Zn4SeS3 (space group #215) / HSE / computed Eg (direct): 3.03 eV / computed band gap with SOC: 2.98 eV
AgCuIrF6 (space group #102) / HSE / computed Eg (direct): 1.28 eV
TlV2Br6 (space group C2/m) / HSE / computed Eg (direct): 1.04 eV
Ca3SnH2 (space group Cmcm) / GW (G0W0 from r2SCAN) / computed Eg (direct): 0.87 eV / QP renormalization factor Z_VBM: 0.74 / quasiparticle residue at the bottom of the conduction band: 0.74 / computed band gap with SOC: 0.83 eV / computed SOC-corrected minimum direct gap: 0.83 eV
C9H4ClNO4 (space group #14) / r2SCAN+rVV10 / computed Eg (direct): 2.22 eV
CaSO4 (space group #88) / HSE / computed Eg (direct): 8.33 eV / computed band gap with SOC: 8.25 eV
K3PH6 (space group #36) / HSE / computed Eg (direct): 3.96 eV / computed band gap with SOC: 3.71 eV
YCo2CmO6 (space group #26) / HSE / computed Eg (direct): 2.71 eV / computed band gap with SOC: 2.12 eV
Li4V2OF7 (space group #8) / HSE / computed Eg (direct): 1.36 eV
RaCoAm2S5 (space group #140) / HSE / computed Eg (direct): 1.14 eV
AlTaO4 (space group #88) / HSE / computed Eg (direct): 5.33 eV / computed band gap with SOC: 5.28 eV / computed SOC-corrected minimum direct gap: 5.33 eV
Rb2Au2P2S6 (space group C2/m) / HSE / computed Eg (direct): 2.65 eV / computed band gap with SOC: 2.49 eV / computed SOC-corrected minimum direct gap: 2.55 eV
AgCdAsO4 (space group #43) / HSE / computed Eg (direct): 2.31 eV / computed band gap with SOC: 2.10 eV
C30H32Cl2Cu2N6O2S2 (space group #12) / r2SCAN+rVV10 / computed Eg (direct): 1.44 eV
Pb2PtCl6 (space group P21/c) / r2SCAN+rVV10 / computed Eg (direct): 2.39 eV / computed band gap with SOC: 2.06 eV
AgMg2InSe4 (space group #121) / GW (G0W0 from r2SCAN) / computed Eg (direct): 2.63 eV / QP renormalization factor Z_VBM: 0.77 / quasiparticle residue at the bottom of the conduction band: 0.80 / computed band gap with SOC: 2.55 eV / computed SOC-corrected minimum direct gap: 2.55 eV